Calculated properties

Task: estimate the r2SCAN+rVV10 result for cubic Laves phase HfV$_{2}$ (remark: doubtful).
Answer: density of states within about 0.4 eV of the Fermi energy 1.819 states/eV per atom

Task: estimate the DFT-PBEsol result for neutral hydrogen at an interstitial site in orthorhombic platinum silicide (Pnma) (32-atom cell).
Answer: density of states within about 0.4 eV of the Fermi energy 0.266 states/eV per atom

Task: estimate the PW91 result for the Hf-Zr compound HfZr (P$\bar{3}$m1).
Answer: density of states within about 0.4 eV of the Fermi energy 0.923 states/eV per atom

Task: estimate the PBE+D3(BJ) result for As substituting for Ge (site 5 of 5) in SnGe4 (Imm2) (6.25% As).
Answer: density of states within about 0.4 eV of the Fermi energy 0.149 states/eV per atom

Q: What does DFT-PBEsol give for a tin-for-arsenic substitution in As1 Br3 Y2 (P4/mmm) (1 in 4)?
A: The density of states within about 0.4 eV of the Fermi energy is 0.191 states/eV per atom.

Task: estimate the DFT-PBEsol result for a bismuth-for-germanium substitution in C2 Ge1 Si3 (P2$_{1}$) (1 in 4).
Answer: density of states within about 0.4 eV of the Fermi energy 0.146 states/eV per atom

Task: estimate the PW91 result for a neutral Ta vacancy in rock-salt TaC (Fm-3m) (32-atom cell).
Answer: density of states within about 0.4 eV of the Fermi energy 0.319 states/eV per atom

Task: estimate the optB86b-vdW result for an antimony-for-tin substitution in C1 Si6 Sn1 (R3m) (1 in 4).
Answer: density of states within about 0.4 eV of the Fermi energy 0.175 states/eV per atom

Q: What does DFT-PBEsol give for a neutral Mn vacancy in Ni2MnIn (Fm-3m) (32-atom cell)?
A: The density of states within about 0.4 eV of the Fermi energy is 0.688 states/eV per atom, the electron spin polarization in an energy window around E$_{F}$ is -30.07 %, the M$_{tot}$ per cell is 29.76 Bohr magnetons and the largest single-site spin moment (m$_{max}$) is 3.415 Bohr magnetons.

Q: What does DFT-PBEsol give for B substituting for C in TaMoCN (P-6m2) (25% B)?
A: The density of states within about 0.4 eV of the Fermi energy is 0.523 states/eV per atom.

Task: estimate the DFT (r2SCAN) result for half-Heusler MgCuSn.
Answer: density of states within about 0.4 eV of the Fermi energy 0.320 states/eV per atom

Task: estimate the DFT-PBEsol result for the sodium cadmium arsenide Na$_{5}$Cd$_{2}$As$_{3}$ (I4/mmm).
Answer: density of states within about 0.4 eV of the Fermi energy 0.110 states/eV per atom

Q: What does DFT (LDA) give for the hafnium niobium sulfide HfNbS$_{4}$ (P$\bar{3}$m1)?
A: The density of states within about 0.4 eV of the Fermi energy is 0.342 states/eV per atom.

Task: estimate the DFT-PBE result for Sb substituting for Si (site 2 of 3) in Pd4GeSi3 (Pm) (under -3% of biaxial strain in the (010) plane (on the ordered crystal's own axes), 16.7% Sb).
Answer: density of states within about 0.4 eV of the Fermi energy 0.304 states/eV per atom

Task: estimate the PBEsol+SOC result for tetragonal tungsten disilicide (under +2% of biaxial strain in the (001) plane).
Answer: density of states within about 0.4 eV of the Fermi energy 0.127 states/eV per atom

Q: What does DFT-PBE give for Ga substituting for Zn in ZnSiAs2 (R3m) (7.69% Ga)?
A: The density of states within about 0.4 eV of the Fermi energy is 0.165 states/eV per atom.

Task: estimate the DFT-PBEsol result for a niobium-for-molybdenum substitution in tungsten molybdenum carbide WMo$_{2}$C$_{3}$ (P$\bar{6}$m2) (12.5% Nb).
Answer: density of states within about 0.4 eV of the Fermi energy 0.250 states/eV per atom

Q: What does DFT (r2SCAN) give for a lithium-for-tantalum substitution (next to 4 Nb and 4 Ta) in Ta-Nb compound Ta$_{3}$Nb (Fm$\bar{3}$m) (1 in 24)?
A: The density of states within about 0.4 eV of the Fermi energy is 1.182 states/eV per atom.

Q: What does DFT-PBEsol give for a neutral Si vacancy (next to 1 Mo, 5 Si and 4 W) in W2MoSi6 (Fmmm) (27-atom cell)?
A: The density of states within about 0.4 eV of the Fermi energy is 0.349 states/eV per atom.

Task: estimate the SCAN result for a nitrogen-for-oxygen substitution (site 3 of 3) in barium strontium niobium oxide BaSrNb$_{2}$O$_{6}$ (P4/mmm) (16.7% N).
Answer: density of states within about 0.4 eV of the Fermi energy 0.189 states/eV per atom

Task: estimate the BLYP result for the neutral manganese vacancy in half-Heusler AuMnSn (24-atom cell).
Answer: density of states within about 0.4 eV of the Fermi energy 0.390 states/eV per atom, electron spin polarization in an energy window around E$_{F}$ 4.10 %, M$_{tot}$ per cell 26.85 Bohr magnetons and largest single-site spin moment (m$_{max}$) 3.846 Bohr magnetons

Q: What does DFT-PBEsol give for delta-Pd$_{2}$Al$_{3}$?
A: The density of states within about 0.4 eV of the Fermi energy is 0.242 states/eV per atom.

Q: What does r2SCAN+rVV10 give for the neutral molybdenum vacancy in Mo1 S2 Se2 Ti1 (P3m1) (24-atom cell)?
A: The density of states within about 0.4 eV of the Fermi energy is 0.408 states/eV per atom.

Task: estimate the DFT-PBEsol result for As substituting for S in PaSO (F-43m) (1 in 8).
Answer: density of states within about 0.4 eV of the Fermi energy 1.590 states/eV per atom